Simulation summary

| Formula | Space group | System | Functional | Result |
|---|---|---|---|---|
| Na4CuAgAs2 | C2/m | - | r2SCAN+rVV10 | density 4.05 g/cm³; energy above competing phases 0 meV/atom; cohesive energy 2.70 eV/atom |
| Li₂ThN₂ | P3̄m1 | neutral N-site vacancy | r2SCAN+D4 | change of the net moment by a vacancy 1 μB |
| BaLa₅Al₂N₂ | P4/mmm | - | r2SCAN | surface energy of the lowest termination of the easiest face 0.32 J/m²; work function of the lowest termination of the easiest face 2.10 eV |
| BaY₃Pt₄ (010) | Pmn2₁ | - | r2SCAN | surface energy 0.5 J/m² |
| Ca2SeS | P-6m2 | - | r2SCAN | density 3.19 g/cm³; energy above competing phases 95 meV/atom; cohesive energy 4.71 eV/atom |
| LaTh₂SbTe₂ | P3̄m1 | - | r2SCAN+rVV10 | shear modulus 25 GPa; Young's modulus 67 GPa |
| Ac₄SiP₂Se | P4/mmm | - | r2SCAN+rVV10 | net magnetic moment 0.0 μB per atom |
| CaYSiO3N | Pnma | - | r2SCAN | density 3.69 g/cm³; energy above competing phases 119 meV/atom; cohesive energy 6.34 eV/atom |